amorphous InGaZnO_x (In/Ga/Zn molar ratio 2/3/1), Ga atom (bonded to 4 O; 2.41 Å from the defect) at interstitial H (charge -1; as a hydroxyl; nearest metals Ga at 2.4 Å, Ga at 2.8 Å, Zn at 2.8 Å, In at 2.9 Å and In at 3.1 Å)
functional: LAK on r²SCAN geometries
remark: such values missed their lab check; a learned potential made the glass; it may ionize in a larger cell; metals trap two of the electrons, and in HSE06 such forms are almost never as stable as charge +1; includes a lasting rearrangement of the glass
⁷¹Ga quadrupolar coupling constant C_Q: 15.1 MHz

OH-terminated a-Al₂O₃, reconstructed, then dosed with HF at 5.4 nm⁻², recoil ejection of H2O from the surface, single trajectory, 1.136 eV kick to the whole H₂O along the outward normal, not covalently bound, O 0.96 Å below the topmost atom, 1.11 nm² surface cell at 0 K
functional: r²SCAN molecular dynamics
remark: may be off, as the trajectory didn't conserve energy well; a learned potential made the glass
spin magnetic moment within the atom-centered spheres of the H₂O at 155.8 fs into the trajectory: 0.00 μ_B

Ru diffusion along the coincidence interface of Mo(001) with TiN(001), 8:9 supercell match, relative rotation 45°, with the strain (-0.7% and -0.7%) applied to TiN
functional: DFT-PBEsol
remark: the same calculation in r2SCAN missed its lab check; an idealized interface
energy of substitutional Ru relative to the lowest-energy Ru configuration there: 0.00 eV
ΔE(Ru_Mo–V_Mo) vs. the lowest-energy Ru configuration there: 0.81 eV
relative stability of the Ru interstitial/interstitialcy (energy above the lowest-energy Ru state there): 2.03 eV

ordered Hf₀.₅Zr₀.₅O₂ (No. 7), Y(Zr)-Y(Zr) associate, ferroelectric orthorhombic phase with alternating (001) planes of Hf and Zr, q = -1, S = 1/2, near-C1 symmetry
functional: DFT-HSE06
remark: this charge is never the stable one
net spin magnetization summed over all Hf sites: -0.03 electrons
net spin magnetization summed over all O sites: 1.04 electrons
net spin magnetization summed over all Y sites: 0.00 electrons
net spin magnetization summed over all Zr sites: -0.01 electrons